When one Ca atom on suspended single-layer 1T-PtS2 with a closest-spaced pair of V_S, one per face (where it lands, in a periodic sheet of 46 atoms) is calculated with HSE06+rVV10 on r2SCAN+rVV10 geometries, the highest occupied eigenvalue aligned to the electrostatic vacuum potential on the atom's side is -5.45 eV and the lowest unoccupied eigenvalue aligned to the electrostatic vacuum potential on the atom's side is -4.41 eV.
When one Sc atom on free-standing monolayer 1T-PtS2 with one S vacancy in the upper face (where it lands from above, in a periodic sheet of 47 atoms) is calculated with r2SCAN+rVV10, the highest occupied eigenvalue aligned to the electrostatic vacuum potential on the atom's side is -5.61 eV and the lowest unoccupied eigenvalue aligned to the electrostatic vacuum potential on the atom's side is -5.53 eV.
We ran r2SCAN+rVV10 on one Sc atom on free-standing monolayer 1H-MoTe2 with O in place of one Te of the upper face (where it lands from above, in a periodic sheet of 63 atoms) and found that its highest occupied eigenvalue aligned to the electrostatic vacuum potential on the atom's side is -4.05 eV and its lowest unoccupied eigenvalue aligned to the electrostatic vacuum potential on the atom's side is -3.59 eV.